Calculated properties

GaEt3 adsorbed on bare RuAl(110), non-dissociative adsorption, θ = 1.00 nm⁻² | rev-vdW-DF2 (remark: partly dissociated, with a bond stretched by over 18%; at best metastable, as a reacted form is lower in r2SCAN+rVV10) | shortest bond from adsorbate Ga to surface Ru 2.56 Å
GaCl₃ adsorbed on Ru(0001) bearing a monolayer H overlayer in fcc hollows, non-dissociative adsorption, θ = 0.99 nm⁻² | r2SCAN+rVV10 | shortest bond from adsorbate Ga to surface Ru 2.74 Å | largest change in Ga-Cl bond length on adsorption 0.076 Å